Simulation summary

amorphous InGaZnO₄ with a surface OH density of 6.9 nm⁻², surface Ga atom (bonded to 4 O, and to N of the adsorbate; 0.8 Å below the adsorbate-free surface's top heavy atom) beside reacted Sn(NMe2)4 (turned into C8H25N4Sn (with H from the slab, on Ga and O)), coverage 0.86 per nm²; PBEsol ΔSCF on r2SCAN+rVV10 geometries (remark: its lab check passed, but had no case like this; one small patch, and a learned potential made the glass; the surface is metastable, as it has a lower form; its calibration, in a metal, may not carry over; other products may be lower); core-level Ga 2p3/2 binding energy (from the vacuum level of the adsorbate-free surface, calibrated to one measured line) 1121.84 eV